r2SCAN predicts that polar orthorhombic Hf₀.₅Zr₀.₅O₂ (space group Pca2₁) ((001) film, 0% biaxial strain, one Hf₁₆Zr₁₆O₆₄ SQS) (remark: not checked against measurements) has an average low-frequency dielectric constant at constant strain of 23.6, an ε⊥ (static, normal to the film plane, fixed strain) of 24.6, an average ion-clamped dielectric constant ε∞ of 4.88, a low-frequency dielectric constant along [100], the long axis, at constant strain of 20.5, a low-frequency dielectric constant along [010], clamped cell of 25.8 and an ε33^S (static, polar axis c) of 24.6. r²SCAN+rVV10 gives monoclinic P21/c Hf₀.₅Zr₀.₅O₂ with 12.5% cation-site La doping and 3.12% of O sites vacant for charge compensation (fully relaxed Hf₁₄Zr₁₄La₄O₆₂ supercell, one special quasi-random structure) an average low-frequency dielectric constant at constant strain of 19.7, a minimum principal static dielectric constant (clamped, constant strain) of 17.0, an ε2^S (static, ε1^S ≤ ε2^S ≤ ε3^S, principal values) of 20.2 and a highest principal static relative permittivity at constant strain of 21.8. PBEsol predicts that tetragonal (P42/nmc) Hf₀.₅Zr₀.₅O₂ co-doped with Al on 3.12% and Sc on 3.12% of the cation sites, with compensating vacancies on 1.56% of the O sites (fully relaxed Hf₁₅Zr₁₅AlScO₆₃ supercell, one special quasi-random structure) (remark: the same calculation in r2SCAN+rVV10 missed its lab check; the tetragonal cell is distorted, and is tetragonal only on average) has an average low-frequency dielectric constant at constant strain of 37.3, a minimum principal static dielectric constant (clamped, constant strain) of 21.5, an ε2^S (static, ε1^S ≤ ε2^S ≤ ε3^S, principal values) of 37.8 and a highest principal static relative permittivity at constant strain of 52.6. LDA gives bismuth-doped TiO₂ anatase (2 Bi in place of titanium and 1 vacant oxygen site in 16 formula units) (lowest in energy of the arrangements tried, relaxed to σij = 0, P1̄ space group, ideal anatase frame with a ≤ b, one domain, fixed-strain response at 0 K) (remark: the same calculation in r2SCAN+rVV10 missed its lab check; the anatase cell is partly reconstructed) a mean zero-frequency dielectric permittivity ε(0) of 38.0, a static dielectric tensor component εaa of 34.1, a static relative permittivity along the b axis of 48.1 and a static k value in the c direction of 31.8. r²SCAN+rVV10 with PBEsol's Born charges and ε∞ predicts that Sr₄Ti₃O₁₀:Hf (Ruddlesden-Popper structure, 1 Hf in place of Ti per 2 f.u.) (stress-free, space group C2/m, the ideal Ruddlesden-Popper cell's axes a ≤ b, single domain at 0 K and fixed strain) (remark: this method missed its lab check) has a mean zero-frequency dielectric permittivity ε(0) of 120, a static dielectric tensor component εaa of 158, a static relative permittivity along the b axis of 158 and a static k value in the c direction of 43.5. r²SCAN+rVV10 predicts that ZrO₂ (polar orthorhombic Pca2₁) doped with Lu on 12.5% of the cation sublattice and charge-balanced by vacancies on 3.12% of O sites (fully relaxed Zr₂₈Lu₄O₆₂ supercell, one special quasi-random structure) has an average low-frequency dielectric constant at constant strain of 29.7, a low-frequency dielectric constant along [100], the long axis, at constant strain of 22.3, a low-frequency dielectric constant along [010], clamped cell of 26.5 and an ε33^S (static, polar axis c) of 40.3. r²SCAN+rVV10 predicts that m-HfO₂ (space group P21/c) with substitutional Al at 3.12% of cation sites and F at 1.56% of anion sites (fully relaxed Hf₃₁AlO₆₃F supercell, one special quasi-random structure) has an average low-frequency dielectric constant at constant strain of 17.1, a minimum principal static dielectric constant (clamped, constant strain) of 14.1, an ε2^S (static, ε1^S ≤ ε2^S ≤ ε3^S, principal values) of 18.0 and a highest principal static relative permittivity at constant strain of 19.2. r²SCAN+rVV10 with PBEsol's Born charges and ε∞ gives TiO₂ (anatase, 16 f.u.) with Ba on 1 of the Ti sites and 2 H in interstitial positions (lowest-energy configuration found, relaxed to zero stress, space group C2, parent anatase axes with a ≤ b, single domain at 0 K and constant strain) (remark: this method missed its lab check) a mean zero-frequency dielectric permittivity ε(0) of 37.6, a static dielectric tensor component εaa of 41.9, a static relative permittivity along the b axis of 41.9 and a static k value in the c direction of 28.9. PBEsol predicts that HfO₂ (polar orthorhombic Pca2₁) doped with Y on 18.8% of the cation sublattice and charge-balanced by vacancies on 4.69% of O sites (fully relaxed Hf₂₆Y₆O₆₁ supercell, one special quasi-random structure) (remark: the polar phase is strongly distorted) has an average low-frequency dielectric constant at constant strain of 27.2, a low-frequency dielectric constant along [100], the long axis, at constant strain of 22.2, a low-frequency dielectric constant along [010], clamped cell of 25.4 and an ε33^S (static, polar axis c) of 33.9. PBEsol predicts that monoclinic (P21/c) HfO2 with Sc on 6.25% of the cation sites, compensating vacancies on 1.56% of the O sites and uncompensated vacancies on 3.12% of the O sites (stress-free, one quasi-random Hf30Sc2O61 cell) (remark: not checked against measurements) has an average low-frequency dielectric constant at constant strain of 18.4, an average ion-clamped dielectric constant ε∞ of 5.39, a minimum principal static dielectric constant (clamped, constant strain) of 15.5, an ε2^S (static, ε1^S ≤ ε2^S ≤ ε3^S, principal values) of 19.0 and a highest principal static relative permittivity at constant strain of 20.8. r²SCAN+rVV10 with PBEsol's Born charges and ε∞ gives rutile-type TiO₂ with 4 Ge substituted for Ti per 8 formula units (T = 0 K, constant strain, monodomain, one unstressed quasi-random cell of Cm symmetry, axes as in the ideal rutile cell with a ≤ b) (remark: this method missed its lab check; the cell is polar, so this may be a frozen ferroelectric's response; undoped rutile TiO2 comes out much too soft) a mean zero-frequency dielectric permittivity ε(0) of 56.5, a static dielectric tensor component εaa of 66.6, a static relative permittivity along the b axis of 66.6 and a static k value in the c direction of 36.2. PBEsol gives polar orthorhombic (Pca21) Hf₀.₅Zr₀.₅O₂ with Y on 3.12% of the cation sites and H on 1.56% of the anion sites (fully relaxed Zr₁₆Hf₁₅YO₆₃H supercell, one special quasi-random structure) an average low-frequency dielectric constant at constant strain of 24.2, a low-frequency dielectric constant along [100], the long axis, at constant strain of 21.1, a low-frequency dielectric constant along [010], clamped cell of 26.4 and an ε33^S (static, polar axis c) of 25.1. r²SCAN+rVV10 predicts that In- and Nb-codoped o-HfO₂ (Pca2₁), In at 6.25% and Nb at 6.25% of the cation sublattice (fully relaxed Hf₂₈In₂Nb₂O₆₄ supercell, one special quasi-random structure) has an average low-frequency dielectric constant at constant strain of 21.8, a low-frequency dielectric constant along [100], the long axis, at constant strain of 19.4, a low-frequency dielectric constant along [010], clamped cell of 23.7 and an ε33^S (static, polar axis c) of 22.3. LDA predicts that tetragonal (P42/nmc) ZrO₂ co-doped with Gd on 6.25% and Ga on 6.25% of the cation sites, with compensating vacancies on 3.12% of the O sites (fully relaxed Zr₂₈Gd₂Ga₂O₆₂ supercell, one special quasi-random structure) (remark: the same calculation in r2SCAN+rVV10 missed its lab check) has an average low-frequency dielectric constant at constant strain of 30.5, a minimum principal static dielectric constant (clamped, constant strain) of 26.8, an ε2^S (static, ε1^S ≤ ε2^S ≤ ε3^S, principal values) of 28.5 and a highest principal static relative permittivity at constant strain of 36.1. LDA predicts that Lu- and Ta-codoped o-ZrO₂ (Pca2₁), Lu at 12.5% and Ta at 12.5% of the cation sublattice (fully relaxed Zr₂₄Lu₄Ta₄O₆₄ supercell, one special quasi-random structure) has an average low-frequency dielectric constant at constant strain of 24.5, a low-frequency dielectric constant along [100], the long axis, at constant strain of 21.6, a low-frequency dielectric constant along [010], clamped cell of 27.1 and an ε33^S (static, polar axis c) of 24.9. LDA gives tetragonal (P42/nmc) HfO₂ doped with Al on 6.25% of the cation sites, with compensating vacancies on 1.56% and uncompensated vacancies on 3.12% of the O sites (fully relaxed Hf₃₀Al₂O₆₁ supercell, one special quasi-random structure) (remark: the same calculation in r2SCAN+rVV10 missed its lab check; the tetragonal cell is distorted, and is tetragonal only on average) an average low-frequency dielectric constant at constant strain of 26.0, a minimum principal static dielectric constant (clamped, constant strain) of 21.1, an ε2^S (static, ε1^S ≤ ε2^S ≤ ε3^S, principal values) of 27.7 and a highest principal static relative permittivity at constant strain of 29.3.